| compound | space group | theory | result |
|---|---|---|---|
| Y2FeRh2Ir2B4 | Fmmm | r2SCAN meta-GGA | mean atoms-in-molecules (AIM) charge on Y 1.79 e; mean atoms-in-molecules (AIM) charge on Fe -0.04 e; mean atoms-in-molecules (AIM) charge on Rh -0.62 e; mean atoms-in-molecules (AIM) charge on Ir -0.75 e; mean atoms-in-molecules (AIM) charge on B -0.20 e |
| ZrRhAu2 | I-4m2 | r2SCAN meta-GGA | mean atoms-in-molecules (AIM) charge on Zr 1.83 e; mean atoms-in-molecules (AIM) charge on Rh -0.48 e; mean atoms-in-molecules (AIM) charge on Au -0.67 e |
| Zr4RhPt | Cmmm | r2SCAN meta-GGA | mean atoms-in-molecules (AIM) charge on Rh -1.60 e; mean atoms-in-molecules (AIM) charge on Pt -1.93 e |
| Y8C4O3 | C2/m | r2SCAN meta-GGA | mean atoms-in-molecules (AIM) charge on Y 1.77 e; mean atoms-in-molecules (AIM) charge on C -2.24 e; mean atoms-in-molecules (AIM) charge on O -1.54 e |
| NiHg | Pm-3m | r2SCAN meta-GGA | mean atoms-in-molecules (AIM) charge on Ni 0.17 e; mean atoms-in-molecules (AIM) charge on Hg -0.17 e |
| Ca8RhAu2 | C2/m | r2SCAN meta-GGA | mean atoms-in-molecules (AIM) charge on Ca 1.16 e; mean atoms-in-molecules (AIM) charge on Rh -3.53 e; mean atoms-in-molecules (AIM) charge on Au -2.88 e |
| LiCm2HO3 | Immm | r2SCAN meta-GGA | mean atoms-in-molecules (AIM) charge on Li 0.87 e; average QTAIM charge on Cm 2.01 e; mean atoms-in-molecules (AIM) charge on O -1.40 e; mean atoms-in-molecules (AIM) charge on H -0.67 e |
| Ca3NiGa2 | Pnma | r2SCAN meta-GGA | mean atoms-in-molecules (AIM) charge on Ca 1.32 e; mean atoms-in-molecules (AIM) charge on Ni -1.11 e; mean atoms-in-molecules (AIM) charge on Ga -1.42 e |
| Ni3As2Se2 | C2/m | r2SCAN meta-GGA | mean atoms-in-molecules (AIM) charge on Ni 0.28 e; mean atoms-in-molecules (AIM) charge on As -0.08 e; mean atoms-in-molecules (AIM) charge on Se -0.33 e |
| Cs2NaNbF6 | Fm-3m | r2SCAN meta-GGA | mean atoms-in-molecules (AIM) charge on Cs 0.91 e; mean atoms-in-molecules (AIM) charge on Na 0.91 e; mean atoms-in-molecules (AIM) charge on Nb 2.19 e; mean atoms-in-molecules (AIM) charge on F -0.82 e |
| Pu(HF2)F3 | C2/c | r2SCAN+rVV10 | mean atoms-in-molecules (AIM) charge on Pu 2.75 e; mean atoms-in-molecules (AIM) charge on H 0.76 e; mean atoms-in-molecules (AIM) charge on F -0.70 e |
| Y3PtAg2In3 | P-62m | r2SCAN meta-GGA | mean atoms-in-molecules (AIM) charge on Y 1.68 e; mean atoms-in-molecules (AIM) charge on Pt -1.64 e; mean atoms-in-molecules (AIM) charge on Ag -1.42 e; mean atoms-in-molecules (AIM) charge on In -0.19 e |
| AuSnTe3 | P-1 | r2SCAN+rVV10 | mean atoms-in-molecules (AIM) charge on Au -0.26 e; mean atoms-in-molecules (AIM) charge on Sn 0.66 e; mean atoms-in-molecules (AIM) charge on Te -0.13 e |
| double perovskite Sr2InTaO6 | - | r2SCAN meta-GGA | mean atoms-in-molecules (AIM) charge on Sr 1.63 e; mean atoms-in-molecules (AIM) charge on In 1.99 e; mean atoms-in-molecules (AIM) charge on Ta 3.00 e; mean atoms-in-molecules (AIM) charge on O -1.37 e |
| LaIrCuGe2 | I-4m2 | r2SCAN meta-GGA | mean atoms-in-molecules (AIM) charge on La 1.56 e; mean atoms-in-molecules (AIM) charge on Ir -1.08 e; mean atoms-in-molecules (AIM) charge on Cu 0.00 e; mean atoms-in-molecules (AIM) charge on Ge -0.24 e |
| Ti4CuInC2 | P-6m2 | r2SCAN meta-GGA | mean atoms-in-molecules (AIM) charge on Ti 1.49 e; mean atoms-in-molecules (AIM) charge on Cu -0.99 e; mean atoms-in-molecules (AIM) charge on In -0.83 e; mean atoms-in-molecules (AIM) charge on C -2.08 e |
| CrSb2 (chromium diantimonide) | C2/c | r2SCAN meta-GGA | mean atoms-in-molecules (AIM) charge on Cr 0.74 e; mean atoms-in-molecules (AIM) charge on Sb -0.37 e |
| Ca3Si | Pnma | r2SCAN meta-GGA | mean atoms-in-molecules (AIM) charge on Ca 1.20 e; mean atoms-in-molecules (AIM) charge on Si -2.74 e |
| CuGaAl2 | P4/mmm | r2SCAN meta-GGA | mean atoms-in-molecules (AIM) charge on Cu -1.32 e; mean atoms-in-molecules (AIM) charge on Ga -0.39 e; mean atoms-in-molecules (AIM) charge on Al 0.85 e |
| MgMo2O2(PO4)2 | P-1 | r2SCAN+U | mean atoms-in-molecules (AIM) charge on Mg 1.77 e; mean atoms-in-molecules (AIM) charge on Mo 2.42 e; mean atoms-in-molecules (AIM) charge on P 3.90 e; mean atoms-in-molecules (AIM) charge on O -1.44 e |
| FrGdCdSe3 | Cmcm | r2SCAN+rVV10 | mean atoms-in-molecules (AIM) charge on Fr 0.82 e; mean atoms-in-molecules (AIM) charge on Gd 1.87 e; mean atoms-in-molecules (AIM) charge on Cd 0.66 e; mean atoms-in-molecules (AIM) charge on Se -1.11 e |
| La2Cu3Au2 | C2/m | r2SCAN meta-GGA | mean atoms-in-molecules (AIM) charge on La 1.58 e; mean atoms-in-molecules (AIM) charge on Cu -0.30 e; mean atoms-in-molecules (AIM) charge on Au -1.13 e |
| TaVRu2 | P4/mmm | r2SCAN meta-GGA | mean atoms-in-molecules (AIM) charge on Ta 1.04 e; mean atoms-in-molecules (AIM) charge on V 1.16 e; mean atoms-in-molecules (AIM) charge on Ru -1.10 e |
| C13H14AgF3N2O5S | P-1 | r2SCAN+rVV10 | mean atoms-in-molecules (AIM) charge on Ag 0.62 e; mean atoms-in-molecules (AIM) charge on C 0.45 e; mean atoms-in-molecules (AIM) charge on O -1.30 e; mean atoms-in-molecules (AIM) charge on N -1.31 e; mean atoms-in-molecules (AIM) charge on H 0.08 e; mean atoms-in-molecules (AIM) charge on S 3.52 e |